Compound & Space group & System & Theory & Remark & Result \\
\hline
pristine Ru(0001) & - & band of the torsion of CH3 bonded to N (the lower in wavenumber of 2 such; 4 modes per cell) at the reacting site after the step Hf(NMe2)4 → Hf(NMe2)3* + NMe2*, lateral cell size 1.0 nm² & PBEsol & not checked against measurements; the product may have lower forms & surface-normal component of the infrared intensity per cell 0.2 km/mol \\
OH-terminated amorphous InGaZnO$_4$ (6.9 OH nm⁻²) & - & Cl atom (in Cl4Ta; bonded to Ta) of reacted TaCl5 (split into Cl4Ta (on In and O) and Cl (on Ga)), adsorbate coverage of 0.86 per nm² & HSE06 ΔSCF on r²SCAN+rVV10 geometries & its lab check passed, but had no case like this; one small patch, and a learned potential made the glass; the surface is metastable, as it has a lower form; other products may be lower & Cl 2p3/2 XPS peak position on a binding-energy scale zeroed at the adsorbate-free surface's vacuum level and calibrated with one measured line 203.05 eV \\
gaseous ZnH(SH) & - & name: hydrido(sulfanyl)zinc & ωB97M-V//ωB97X-D3(BJ) & - & contribution of zinc 4s atomic orbitals to the molecular orbital holding the excess electron in the relaxed anion 38 %; contribution of hydrogen 1s atomic orbitals to the molecular orbital holding the excess electron in the relaxed anion 17 %; contribution of sulfur 3p atomic orbitals to the molecular orbital holding the excess electron in the relaxed anion 10 %; portion of the geometry-optimised anion's extra-electron orbital falling outside the shells occupied in the free atoms 34 %; RMS orbital radius of the additional electron in the relaxed negative ion 2.3 Å \\
third transition state in the aqueous cleavage of the Si-Si bond of Si(OH)2-Si on an edge of a ten-atom cage cut from silicon and capped with H, as on a (100) face (a cluster model of silicon) by F⁻ & - & 3 further explicit waters, etchant at 1 mol/L, associative path; at this point: H transfer & ωB97M-V/SMD//B3LYP-D4 & - & net atomic charge of the silicon centre from intrinsic atomic orbitals 1.61 e; intrinsic atomic orbital (IAO) charge of the departing silicon -0.19 e \\
amorphous indium gallium zinc oxide with an atomic ratio of In:Ga:Zn = 4:2:3 & - & Ga atom (bonded to 4 O; 3.98 Å from the defect) at an O vacancy holding one H (charge -1; as H on metal; the missing O was bonded to 1 In, 1 Ga and 2 Zn; nearest metals Zn at 1.6 Å, In at 2.0 Å, In at 2.2 Å, Zn at 2.3 Å and Ga at 3.0 Å) & r2SCAN & such values missed their lab check; a learned potential made the glass; it may ionize in a larger cell; metals trap two of the electrons, and in HSE06 such forms are almost never as stable as charge +1 & ⁷¹Ga quadrupolar coupling constant C_Q -14.0 MHz; quadrupole asymmetry parameter η 0.89 \\
amorphous In2O3 & - & O atom (bonded to 4 In; 3.37 Å from the defect) at interstitial H (charge +1; as a hydroxyl; nearest metals In at 2.6 Å, In at 2.8 Å, In at 2.9 Å, In at 3.2 Å and In at 3.3 Å) & r2SCAN & not checked against measurements; a learned potential made the glass; without the cell's charged background, about 0.2 eV higher per unit of positive charge; with the core hole its sign may differ & initial-state O 1s core-level binding energy shift relative to the O average in the defect-free film 0.40 eV; initial-state contribution to the O 1s binding energy shift, referenced to the same atom with no defect present 0.07 eV \\
hydroxylated m-ZrO$_2$(-111) at a bridging OH coverage of 4.5 nm⁻² & - & surface O atom (bonded to H and Zr, and to Cl of the adsorbate; 0.8 Å above the adsorbate-free surface's top heavy atom) beside reacted ClF3 (split into ClF (on O) and 2 × F (on Zr)), adsorbate coverage of 0.75 per nm² & HSE06 ΔSCF on r²SCAN+rVV10 geometries & its lab check passed, but had no case like this; other products may be lower; less sure, as electrons probably drifted into a level that the hole pulls down & O 1s XPS peak position on a binding-energy scale zeroed at the adsorbate-free surface's vacuum level and calibrated with one measured line 538.64 eV; O 1s binding energy shift relative to the substrate peak 4.00 eV \\
SiF2 adsorbed on Si0.5Ge0.5(100)-(2×1), with one H on each dimer atom & - & coverage 0.82 per nm², reacted: its Si on 1 Ge and 1 Si, inserted into a surface bond, and in the surface 1 Ge-Si bond opened & ωB97M-V//r²SCAN+rVV10 & not checked against measurements; one random arrangement of the alloy; other products may be lower & reactive adsorption energy from the gas (negative if exothermic) -1.64 eV \\
an isolated pair of neutral N and S atoms & - & lowest electronic state found, classical scattering by the repulsive part of the potential, by centre-of-mass energy & scalar-relativistic r²SCAN & not checked against measurements & elastic momentum-transfer cross section Q$_m$ at 100 eV 2.00 Å²; elastic momentum-transfer cross section Q$_m$ at 300 eV 1.09 Å²; elastic momentum-transfer cross section Q$_m$ at 1000 eV 0.446 Å²; elastic momentum-transfer cross section Q$_m$ at 3000 eV 0.174 Å² \\
(OH + H)/Si(100)-(2×1) (1 OH and 1 H per dimer, all OH on the same side of the row) & - & aniline adsorbed, lateral cell area: 1.18 nm² & ωB97M-V//r²SCAN+rVV10 & not checked against measurements & energy of molecular adsorption, with negative values meaning bound -0.78 eV \\
(110) SrO/BaO superlattice in the rock-salt structure & - & 3 and 1 cation planes in turn, stress-free, space group Pmmm, pseudocubic axes a ≤ b, single domain at 0 K and fixed strain & PBEsol & not checked against measurements & static relative permittivity ε$_r$ (lowest principal value) 29.7; middle principal value of the diagonalised static permittivity tensor 32.8; largest principal static dielectric constant 47.7 \\
gaseous SF4 & - & name: sulfur tetrafluoride & r²SCAN-D4//ωB97X-D3(BJ) & not checked against measurements & VIE 12.35 eV; vertical detachment energy of the anion 3.89 eV \\
gas-phase reaction SiH3(OPh) → SiH3 + OPh & - & - & CCSD(T)//PBE0-D3(BJ) & not checked against measurements & bond dissociation enthalpy at 298 K 387.2 kJ/mol \\
third intermediate in the aqueous cleavage of the Si-O bond of SiF3-OSi(OH)2F (a cluster model of SiO2) by HF & - & 3 further explicit waters, etchant at 1 mol/L, associative path; at this point: adduct & ωB97M-V/SMD//B3LYP-D4 & - & Wiberg bond index of the Si–O bond to the leaving group 0.38; net atomic charge of the silicon centre from intrinsic atomic orbitals 2.01 e; intrinsic atomic orbital (IAO) charge of the departing oxygen -0.86 e \\
Al$_4$Ca & I4/mmm & native Ca interstitial (Ca$_{\mathrm{i}}$) & PBEsol + transition-state theory with r²SCAN vibrations & the same calculation in r2SCAN missed its lab check on diffusion in compounds; a lower path may exist & log10(D$_{defect}$,c / cm² s⁻¹) at 300 °C -10.6 \\
reaction RhCp(CO)2* + O* → Rh(CO)2* + cyclo[CH(O)CHCHCHCH]* on Rh(111) precovered with 5.1 O per nm² & - & simulation cell of 1.57 nm² in the surface plane & optB88-vdW//rev-vdW-DF2 & the same calculation in rev-vdW-DF2 missed its lab check on clean surfaces' barriers; the barrier may be too low, as DFT didn't follow the whole path; DFT didn't follow the whole path & transition-state energy relative to the separately adsorbed reactants 2.25 eV \\